LDA on r²SCAN+rVV10 geometries predicts that a substrate-free HfO$_2$ film with a thickness of 6 cation layers, cut parallel to the (100) plane of the polar Pca21 crystal (polar axis c, 1×2 cell, bare, doped with 1 Si for Hf per 51 Å² cell, dopants in the outermost cation layer) (remark: not checked against measurements; the doped film is only metastable) has an energy of solution of silicon from α-cristobalite, releasing monoclinic HfO$_2$ of -0.044 eV per Si and a doping-induced change in the vacuum level difference (dopant-side surface minus opposite surface) of -0.04 eV.